First-principles data

According to SG4, the Si_Ga defect in InGaZnO4 [Cmcm, no. 63] (1 of 4 replaced) has a theoretical width of the largest electronic gap close to EF of 0.815 eV and a theoretical E_gap (HOMO-LUMO) of 0.000 eV. In the lab, undoped InGaZnO4 (phase not stated) shows a band gap of 3.4 eV. According to HSE06, SrSn4 (110) [Cmcm, no. 63] (film 13.7 angstroms in thickness) (remark: doubtful: it includes the strain energy of another functional's geometry) has a γ_surf of 0.47 J/m2. According to r2SCAN+SOC, Sc5Bi [Cmmm] (remark: doubtful: it includes the strain energy of another functional's geometry) has a formation energy from the elements of -0.24 eV per atom. At the r²SCAN level, TiGeO4 (001) [P2_1/c, no. 14] (film 4.9 angstroms in thickness) shows a ⟨dNN⟩ of 1.807 Å, a slab thickness between the outermost nuclei of 3.953 Å and a shortest interatomic distance of 1.791 Å. At the HISS level, Pb3Sn2Se4Te (11-20) [R3m, no. 160] (film 8.6 angstroms in thickness) shows an ionization potential (IP) of 4.97 eV. At the r2SCAN+D3(BJ) level, a two-dimensional structure of TiF [R-3m, no. 166] (4 layers thick) shows a cleavage energy of 0.47 J/m2. At the r2SCAN+rVV10 level, Ru substituting for Fe in FeNiGa2 [P4/mmm] (1 in 8) shows a density of states within about 0.4 eV of the Fermi energy of 0.480 states/eV per atom, a DOS spin polarization near EF of -26.15 %, a cell spin magnetic moment of 14.95 μB and a largest local spin magnetic moment μ_spin of 2.572 μB. At the PET-OMAD-S (machine-learned potential) level, Hf5TaAg2 [P-4m2, no. 115] shows an incompressibility of 121 GPa. At the PBEsol level, the Sr_Ca defect in a sheet of CaHI (with 12.5% strontium) shows an electron affinity of 2.71 eV. At the r²SCAN level, rock salt PbPo (110) (film 7.0 angstroms in thickness) shows a γ_surf of 0.46 J/m2. At the PBEsol level, FeRhNi2 [I4/mmm, no. 139] shows a lowest zone-center optical phonon frequency (negative if imaginary) of 186.8 1/cm. According to PET-OMAD-S (machine-learned potential), YSc4Pd5 [P4/mmm, no. 123] has a volume of 18.0 Å³ per atom. At the r²SCAN level, the Sb_Si defect in Zr3GeSi [C2/m, no. 12] (1 of 6 replaced) shows a substitution energy of 0.59 eV. According to r2SCAN+SOC, the neutral B_P defect in BaIr2BP [I4mm, no. 107] (25 atoms per supercell) has a density of states within about 0.4 eV of the Fermi energy of 0.273 states/eV per atom. At the PBEsol+D3(BJ) level, BaTeO4 (001) [P2_1/c, no. 14] (film 13.5 angstroms in thickness) shows an ionization potential (IP) of 5.17 eV. At the SevenNet-l3i5 (machine-learned potential) level, Hf2TiVN4 [R-3m, no. 166] shows a c44 of 121.8 GPa, a Poisson's ratio (Voigt–Reuss–Hill average) of 0.321, a longitudinal wave speed cL in a polycrystal of 6.215 km s⁻¹, a transverse acoustic velocity vT in polycrystalline form of 3.189 km s⁻¹ and a Debye temperature from elastic constants of 486.8 K. According to HSE06, Nb2Cu (101) [I4/mcm, no. 140] (film 5.7 angstroms in thickness) (remark: doubtful: it includes the strain energy of another functional's geometry) has a γ_surf of 2.32 J/m2. According to PBEsol, RuRh2Pt (100) [I-4m2, no. 119] (film 7.6 angstroms in thickness) has a work function φ of 5.33 eV. According to HSE06, N substituting for P (site 1 of 2) in Sc4P3Te [P63/mmc] (1 in 18) has a density of states within about 0.4 eV of the Fermi energy of 0.209 states/eV per atom. According to PBEsol, the Pb_Zn defect in chalcopyrite-type ZnSnSb2 (1 of 10 replaced) has a theoretical E_gap (HOMO-LUMO) of 0.000 eV. At the PET-OMat-S (machine-learned potential) level, CaZn2Bi2 (10-11) [P-3m1, no. 164] (film 10.4 angstroms in thickness) shows a γ_surf of 0.16 J/m2. At the PBEsol level, FeIr2Rh (100) [I-4m2, no. 119] (film 5.6 angstroms in thickness) shows a density of states within about 0.2 eV of the Fermi energy of 1.498 states/eV per atom, a DOS spin polarization near EF of -7.94 % and a largest local spin magnetic moment μ_spin of 3.008 μB. According to PBEsol, the (100) surface of Hf2TiCrN4 [I-4m2] (8.8 Å film) has a density of states within about 0.2 eV of the Fermi energy of 0.363 states/eV per atom, a DOS spin polarization near EF of 7.08 % and a largest local spin magnetic moment μ_spin of 2.690 μB. At the r²SCAN level, Sc3Ru3Ge2Si (10-10) [P-62m, no. 189] (film 6.0 angstroms in thickness) shows a work function φ of 3.92 eV. According to PBEsol, Sc6Ga2N [Fm-3m, no. 225] (remark: without LO-TO splitting) has an ω_max(Γ) of 525 1/cm. At the HSE06 level, Ge substituting for Sn in CaSnS2 [P4/nmm] (1 in 8) (remark: doubtful: the k-points may have missed a band edge, or a crossing of bands) shows a theoretical width of the largest electronic gap close to EF of 0.689 eV and a theoretical E_gap (HOMO-LUMO) of 0.689 eV. According to PBEsol, MgPd5Ag4 (101) [P4/mmm, no. 123] (film 9.3 angstroms in thickness) has a work function φ of 4.61 eV. At the HSE06 level, the Sr_Ba defect in BaTeS3 [Pnma, no. 62] (with 25% strontium) shows a theoretical width of the largest electronic gap close to EF of 2.701 eV and a theoretical E_gap (HOMO-LUMO) of 2.701 eV. According to r²SCAN, Ti5NbMo4Co2 [I4/mmm, no. 139] has a volume of 15.1 Å³ per atom. According to BEEF-vdW, the P_As defect (site 2 of 4) in Ga6AlAs4Sb3 [P1, no. 1] (1 of 8 replaced) (remark: doubtful: it includes the strain energy of another functional's geometry) has a substitution energy of -0.04 eV. At the PBEsol level, Y2PTe (11-20) [P6_3/mmc, no. 194] (film 6.1 angstroms in thickness) shows a density of states within about 0.2 eV of the Fermi energy of 0.657 states/eV per atom. At the PBEsol level, RbMgCrBr6 [P312, no. 149] shows an arithmetic mean of the Voigt and Reuss shear moduli of 7.23 GPa, a Young's modulus E in the Hill approximation of 18.85 GPa, a c11 of 34.33 GPa, a c12 of 13.51 GPa, a c13 of 10.12 GPa and a c33 of 17.29 GPa.